Computed values

crystal	symmetry	system	method	remark	surface energy σ [J m-2]
LaPtGa3 intermetallic	I4mm	(100)-oriented surface, film thickness 10.8 Å	r²SCAN+SOC	doubtful: it includes the strain energy of another functional's geometry	1.22
Ti7Rh intermetallic	Immm	(100)-oriented surface, film thickness 6.1 Å	HSE06	doubtful: it includes the strain energy of another functional's geometry	2.13